First-principles data

diffusion of the pair of substitutional S and a vacancy on Si sites along the coincidence interface of tetragonal MoSi2(110) with TiN(001), matched at 6:12 surface cells, rotated by 1.7°, TiN strained by 2.7% and -3.8%; RPBE (remark: the same calculation in r2SCAN missed its lab check; an idealized interface); segregation energy from the same defect in bulk MoSi2 (negative if bound) -2.00 eV
bixbyite In2O3 (space group Ia-3), Sn on In's site next to a vacancy of In, on the In site with 6 O neighbours at a mean 2.18 Å and the In site with 6 O neighbours at a mean 2.19 Å, net spin 2 μB at charge +2 and 1 μB at charge +1; DFT-r2SCAN (remark: one charge would lose its carrier to a band; such values missed their lab check); effective phonon energy (charge +2, along the +2/+1 configuration coordinate) 23 meV; relaxation energy (charge +1, from the geometry of charge +2) 0.61 eV; Huang Rhys factor (charge +1, from the geometry of charge +2) 16; effective phonon energy (charge +1, along the +2/+1 configuration coordinate) 30 meV; emission width at 0 K (electron capture at charge +2) 0.40 eV
GaAs (gallium arsenide), Sb on the Ga site, net spin 1 μB at charge +1 and 0 μB at charge 0; r2SCAN + one-dimensional multiphonon theory with HSE06 coupling (remark: such values missed their lab check badly, and real capture can be far faster); direct multiphonon capture cross-section at 300 K (electron capture at charge +1) 7.1e-14 cm²
SiH2Cl–Cl bond-breaking step SiH2Cl2* → SiH2Cl* + Cl* on Si-terminated NbSi2(10-12) with 7.8 CH3O nm⁻² preadsorbed, 1.53 nm² cell; rev-vdW-DF2 (remark: this method missed its lab check on clean surfaces' barriers; the surface itself rearranges; an adsorbed state may be short-lived; it may split as it lands; the layer rearranges into a higher form than its reference, and a lower one may exist; only an estimate, as no saddle converged; further bonds break past the saddle); activation barrier from the adsorbed reactant 1.50 eV
HfO2 (polar orthorhombic, Pca2_1) with La on 6.25% of cation sites and O-site vacancies of which 1.56% of O sites are compensating and 1.56% uncompensated, stress-free, one quasi-random Hf30La2O62 cell, uniform polarization reversal through the tetragonal structure; r2SCAN+rVV10 (remark: the tetragonal structure is distorted); mean travel of the anions relative to the cations 0.508 Å; effective charge of an anion over its travel -1.87 e
reactant complex of the gas-phase ligand exchange AlH(CH3CH(CH3)O)(CH3) + AlH3 → AlH2(CH3CH(CH3)O) + AlH2(CH3), singlet; ωB97X-D3(BJ); Al-C distance (bond that the reaction forms) 4.06 Å; Al-C Mayer bond order (bond that the reaction forms) 0.00
reaction Ir(C2H4)2Cp(g) + 16/5 N2H4(g) → Ir(s) + 32/5 HCN(g) + 9/2 H2(g) + 13/5 CH4(g); ωB97M-V with measured sublimation enthalpies (remark: this method missed its lab check); reaction enthalpy at 298 K 1.96 eV
HfO2 (hafnium oxide) (space group Pca21), Sr on the Hf site, charge -1, spin 1/2, about C1 symmetry, nucleus: Hf with 7 O at 2.02 to 2.24 Å, 2.08 Å from the atom with the most spin; r2SCAN on HSE06 geometries (remark: this charge is never the stable one; the electron may be partly the host's own; the isotropic part lacks core polarization); isotropic ¹⁷⁷Hf hyperfine coupling a -22.7 MHz; axial ¹⁷⁷Hf hyperfine coupling b (A∥ = a + 2b) -0.78 MHz
aqueous reaction in which H2O2 combined with HCl oxidizes the silicon–silicon bond of SiF3-SiH3 (a molecular model of silicon), 3 further explicit waters, etchant at 1 mol/L, its parts already together, multistep oxidation; ωB97M-V/C-PCM//B3LYP-D4 (remark: this method missed its lab check; in ωB97M-V/SMD it lies below a neighboring minimum, so is no barrier from that side); Gibbs energy of the first transition state relative to the separated reactants (Si-O forms and H transfer, 25 °C) 53.1 kJ/mol
monoclinic ZrO2 (space group P21/c), La on Zr's site next to a vacancy of O, charge +2, spin 1/2, on the O site with 3 Zr at a mean 2.09 Å, about C1 symmetry, nucleus: Zr with 7 O at 2.04 to 2.25 Å, 2.21 Å from the atom with the most spin; DD-PBE0 on HSE06 geometries; quadrupole coupling eQVzz/h of ⁹¹Zr 26.5 MHz; net spin on the atom (in its Voronoi cell) -0.012 electrons
amorphous phase of Hf2Si2O5N2, reaction Hf-O + NH3 → Hf-NH2 + H-O of one molecule with one Hf-O bond, at one 1.96 Å bond picked for a low product, with the attacked Hf bonded to 6 O, and the leaving O to 2 Hf at an angle of 147° to the bond; r2SCAN+rVV10 (remark: barely checked against measurements; a learned potential made the glass; other bonds change too; probably about 0.2 eV too low, to judge by coupled cluster on molecules; the search is unsure in glasses with a metal; the attacked bond doesn't fully break); transition-state energy (relative to the free gas and the empty glass) -0.14 eV
bare hexagonal La2O3(0001), F atom (bonded to 3 La of the surface) of reacted ClF3 (split into ClF (on La) and 2 × F (on La)), coverage 0.83 per nm²; HSE06 ΔSCF on r2SCAN+rVV10 geometries (remark: its lab check passed, but had no case like this; other products may be lower; a little less sure, as it converged slowly); core-level F 1s binding energy (from the vacuum level of the adsorbate-free surface, calibrated to one measured line) 688.03 eV
single aluminum adatom on a bare InAs(110) surface; r2SCAN+rVV10 (remark: a lower site may have been missed; the adatom is metastable, as it's lower once it enters or rearranges the surface); distance to the nearest As atom (at its lowest site) 2.65 Å; height above the clean surface's outermost atom (at its lowest site) 0.31 Å; Bader charge (at its lowest site) 1.02 e; magnitude of its Hirshfeld spin moment (at its lowest site) 0.13 μB
Ge(100)-(2×1) with coadsorbed SH and H (one pair per dimer, all SH along one edge of the dimer row), band of the Ge-S stretch of SH bonded to Ge (2 modes per cell) at the reacting site before the step S-H* + SiMe3(NMe2) → S-SiMe3* + HNMe2, 1.3 nm² cell; r2SCAN+rVV10; harmonic wavenumber (intensity-weighted mean) 376 cm-1; harmonic wavenumber with D in place of H 372 cm-1
bare W(110), surface W atom (bonded to 10 W, and to O and C of the adsorbate; 0.1 Å above the adsorbate-free surface's top heavy atom; one of 3 alike) beside intact adsorbed W(CO)6, coverage 0.88 per nm²; RPBE ΔSCF on r2SCAN+rVV10 geometries (remark: its lab check passed, but had no case like this; partly dissociated, with a bond stretched by over 18%; at best metastable, as a reacted form is lower); core-level W 4f7/2 binding energy (from the Fermi level, calibrated to one measured line) 31.49 eV; core-level W 4f7/2 binding-energy shift (relative to the substrate's own line) 0.10 eV
α-quartz SiO2(0001) with 9.7 F per nm², etch step (*O)2SiF2 + HF(g) + NH3(g) → (*O)SiF3 + *OH + NH3(g) (HF breaking the Si-O back bond, with NH3 as the proton's relay), 1.44 nm² cell; HSE06-D3(BJ)//r2SCAN+rVV10 with a ωB97M-V cluster correction (remark: r2SCAN+rVV10 missed its lab check on barriers; a barrierless path may exist; a higher saddle may lie on the way; the saddle covers only a later part of the step); activation barrier (from the start of the path) 0.28 eV; transition-state energy (relative to the separated reactants) -0.51 eV
Ge dangling-bond defect of the Ge_2O≡Ge type near the interface of GeO2 on Ge(001), 0.9 Å into the Ge from interface 1, total charge 0, reaction: among the atoms of Ge-Cl + H2O, a step that breaks Ge-Cl and O-H and forms Ge-O, Ge-Cl, Ge-O and O-H; HISS (remark: one path at one site in one model; a more direct path may be much lower; may include a change elsewhere in the stack; not checked against measurements); energy of the transition state relative to the neutral passivated site alone and H2O in the gas 0.70 eV
the reaction Co(CH2CHCH2)* → Co(CH2CHCH)* + H* on Co/Si-terminated CoSi2(110); harmonic transition-state theory on rev-vdW-DF2 (remark: this method missed its lab check on barriers; the surface itself rearranges); log10 of the forward rate constant in s⁻¹ (200 °C) 6.6; log10 of the forward rate constant in s⁻¹ (300 °C) 7.7; log10 of the forward rate constant in s⁻¹ (400 °C) 8.5; log10 of the backward rate constant in s⁻¹ (300 °C, per site at unit coverages) 8.5
a free-standing (001) film of 6 cation layers cut from polar orthorhombic (Pca21) ZrO2, polar axis c, 1×2 cell, with 2 × (OH⁻ added on the positive face and H⁺ added on the negative face), doped with 1 La for Zr and 1 F for O per 53 Å² cell, dopants in the outermost cation layer at the polarization's positive face; r2SCAN+rVV10 (remark: not checked against measurements); mean effective coordination number of La 5.2; mean bond length of La 2.405 Å; mean Bader charge of La 2.19 e; mean number of cations bound to F 2; mean bond length of F 2.370 Å; mean Bader charge of F -0.80 e
cyclo[CH(SiI2)CHCHCHCH]* -> (C5H5)* + SiI2* on Si-terminated ZrSi2(021), cell axes c < a < b; harmonic transition-state theory on rev-vdW-DF2 (remark: this method missed its lab check on barriers; the barrier may be far too high, as the top wasn't joined to the reactant; no saddle, as the path falls straight to the products); log10 of the forward rate constant in s⁻¹ (200 °C) 11.3; log10 of the forward rate constant in s⁻¹ (300 °C) 11.8; log10 of the forward rate constant in s⁻¹ (400 °C) 12.2; log10 of the backward rate constant in s⁻¹ (300 °C, per site at unit coverages) 6.4
Ni(iPr-dad)2 adsorbed on Ni/Si-terminated NiSi(111) precovered with 1.3 N(CH3)2 per nm², 1.54 nm² cell, iPr-dad: 1,4-diisopropyl-1,4-diazabutadiene; rev-vdW-DF2; shortest bond from adsorbate C to surface Si 2.10 Å; longest C-C bond length within the adsorbate 1.54 Å; longest Ni-N bond length within the adsorbate 1.93 Å; longest C-N bond length within the adsorbate 1.48 Å
α-Al2O3 (space group R-3c), Y on the Al site neighboring La on the Al site, charge -1, spin 1/2, about C1 symmetry, nucleus: Al with 6 O at 1.78 to 2.06 Å, 4.89 Å from the atom with the most spin; PBEsol on HSE06 geometries (remark: the isotropic part lacks core polarization); isotropic ²⁷Al hyperfine coupling a 64.3 MHz; axial ²⁷Al hyperfine coupling b (A∥ = a + 2b) 1.29 MHz
reaction of HCl with the zirconium silicate model compound ZrF3-OSi(OH)3 to break the Zr–O bond under aqueous conditions, 3 further explicit waters, etchant at 1 mol/L, its parts already together, a path on which the metal first binds the new group; LC-ωPBE-D3(BJ)/SMD//B3LYP-D4 (remark: this method missed its lab check; the change with temperature is unreliable; the metal has fewer neighbors than in many solids, so may react far more easily than its film; the metal may hold too few waters; ωB97M-V's barriers on metals are below measured ones; forms with a further bridge, which can be much lower, were left out); log10 of the Eyring rate per bond in s⁻¹ (80 °C, 1 mol/L of preassociated etchant) 6.4
GaF3(01-12) at its fivefold site, reaction Ga* + 3 F* + 2 THF(g) → Ga vacancy + GaF3(THF)2(g) at a top Ga atom (originally bonded to 5 F), 2.01 nm² cell; rev-vdW-DF2//r2SCAN+rVV10 (remark: not checked against measurements); overall reaction energy per atom removed 1.74 eV